First-principles data

compound	symmetry	functional	remark	highest phonon wavenumber at q = 0 (without LO–TO splitting) [cm⁻¹]
HfNb2	No. 65	GGA-PBEsol	without LO-TO splitting	201